{"formula": "Tl2PdClBr3", "sg": "Amm2", "case": "(010) surface, 10.1 Å film", "xc": "optB88-vdW", "theoretical band gap [eV]": 1.24}
{"formula": "BaTa2O6", "sg": "P-31m", "case": "(11-20) surface, 10.7 Å film", "xc": "HSE06 hybrid DFT", "theoretical band gap [eV]": 5.68, "observed": "bulk BaTa2O6 (orthorhombic): band gap 4.1 eV"}
{"formula": "monoclinic K₂Cd₂F₂Br₃Cl", "sg": "Pm", "xc": "DFT (PBEsol)", "theoretical band gap [eV]": 3.28}
{"formula": "tetragonal SrY₄Rh₅", "sg": "P4/mmm", "xc": "HSE06 hybrid DFT", "theoretical band gap [eV]": 0.00}
{"formula": "GdZnAsO", "sg": "P4/nmm", "case": "(100) surface, 7.9 Å film", "xc": "r2SCAN meta-GGA", "theoretical band gap [eV]": 1.26}
{"formula": "tetragonal Ca₂MoO₅", "sg": "I4mm", "xc": "vdW-DF-C09", "theoretical band gap [eV]": 2.87}
{"formula": "tetragonal Nb₈Co", "sg": "I4/mmm", "xc": "r2SCAN meta-GGA", "theoretical band gap [eV]": 0.00}
{"formula": "monoclinic InGa₅Bi₆", "sg": "C2/m", "xc": "r2SCAN meta-GGA", "theoretical band gap [eV]": 0.00}
{"formula": "rhombohedral ordered CrTa₀.₅Nb₀.₅C₂", "sg": "R3̄m", "case": "(112̄0)-oriented surface, 7.7-Å-thick slab", "xc": "HSE06 hybrid DFT", "theoretical band gap [eV]": 0.00}
{"formula": "NbCo4Al5", "sg": "P4/mmm", "case": "(110) surface, 4.0 Å film", "xc": "r2SCAN meta-GGA", "theoretical band gap [eV]": 0.00}
{"formula": "rhombohedral Hf₂ZrN₂", "sg": "R3m", "case": "(112̄0)-oriented surface, 8.0-Å-thick slab", "xc": "HSE06 hybrid DFT", "theoretical band gap [eV]": 0.00}
{"formula": "orthorhombic ZrMoGe", "sg": "Pnma", "case": "(0 0 1)-oriented surface, 16.6-Å-thick slab", "xc": "HSE12s", "theoretical band gap [eV]": 0.00}
{"formula": "NiNbP2", "sg": "P63/mmc", "case": "(11-20) surface, 8.4 Å film", "xc": "HSE06 hybrid DFT", "theoretical band gap [eV]": 0.00}
{"formula": "HfSi₂", "case": "(0001) surface slab, thickness of about 11 Å, with substitution of the outermost Hf by Zr", "xc": "HSEsol", "theoretical band gap [eV]": 0.00}
{"formula": "wurtzite MgS", "case": "(112̄0)-oriented surface, 10.1-Å-thick slab", "xc": "HSEsol", "theoretical band gap [eV]": 4.42}
{"formula": "orthorhombic PtZn₃", "sg": "Pmmn", "xc": "OFR2", "theoretical band gap [eV]": 0.00}
{"formula": "Cu2HfS3", "sg": "P21/m", "xc": "HSE12s+SOC", "theoretical band gap [eV]": 1.62}
{"formula": "monoclinic CsTlTeSe₂", "sg": "C2/m", "case": "(0 1 0)-oriented surface, 8.1-Å-thick slab", "xc": "DFT-LDA", "theoretical band gap [eV]": 0.29}
{"formula": "cubic Rb₂AgRhCl₆", "sg": "Fm3̄m", "case": "(1 1 0)-oriented surface, 10.5-Å-thick slab", "xc": "MS-B86bl", "theoretical band gap [eV]": 0.64}
{"formula": "orthorhombic NbPtSi", "sg": "Pnma", "case": "(0 0 1)-oriented surface, 11.0-Å-thick slab", "xc": "HSE06 hybrid DFT", "theoretical band gap [eV]": 0.00}
{"formula": "CaCu2O3", "sg": "Pmmn", "xc": "PBEsol+DMFT", "theoretical band gap [eV]": 0.71}
{"formula": "tetragonal Mn₂NiAl₃", "sg": "P4/mmm", "case": "(1 1 0)-oriented surface, 7.8-Å-thick slab", "xc": "PBEsol+DMFT", "theoretical band gap [eV]": 0.00}
{"formula": "BaCdOS", "sg": "P63mc", "xc": "GW (G₀W₀@PBEsol)", "theoretical band gap [eV]": 2.89}
{"formula": "TiIn2", "sg": "Cmmm", "case": "(010) surface, 13.1 Å film", "xc": "HSEsol+SOC", "theoretical band gap [eV]": 0.00}
{"formula": "rhombohedral Na₂PdCl₆", "sg": "R3̄", "case": "atomically thin sheet, 1L", "xc": "rVV10", "theoretical band gap [eV]": 1.71}
{"formula": "In2TeS4", "sg": "I4/m", "xc": "HISS+SOC", "theoretical band gap [eV]": 2.85}
{"formula": "MgZrSn", "sg": "P4/nmm", "case": "(100) surface, 10.2 Å film", "xc": "r2SCAN+rVV10", "theoretical band gap [eV]": 0.00}
{"formula": "trigonal LaZrPd₂Sb₂", "sg": "P3̄m1", "case": "(101̄0)-oriented surface, 7.9-Å-thick slab", "xc": "HSE06 hybrid DFT", "theoretical band gap [eV]": 0.00}
{"formula": "rhombohedral Zr₆Ti₁₂O", "sg": "R3̄m", "case": "(0001)-oriented surface, 9.6-Å-thick slab", "xc": "HISS", "theoretical band gap [eV]": 0.00}
{"formula": "In2Al3P2As3", "sg": "C2", "case": "(100) surface, 13.6 Å film", "xc": "HSE06 hybrid DFT", "theoretical band gap [eV]": 1.79}
{"formula": "orthorhombic Nb₃Rh₂Cu₂Al", "sg": "Pmm2", "xc": "DFT (PBEsol)", "theoretical band gap [eV]": 0.00}
{"formula": "monoclinic In₂Ga₆As₆BiP", "sg": "Pm", "xc": "DFT (PBEsol)", "theoretical band gap [eV]": 0.00}